r2SCAN+U+rVV10 predicts that Rb2MnCl4F2 [I4/mmm] has a V_zz at the F nucleus of 13.0 ×10²¹ V/m² and a F-site field-gradient asymmetry parameter of 0.00. r2SCAN predicts that Ca2UO5 (dicalcium uranate) [P21/c] has a hole effective mass along the b axis of 2.8 m_e and an effective hole mass along a direction 3° from the a axis of 8.3 m_e.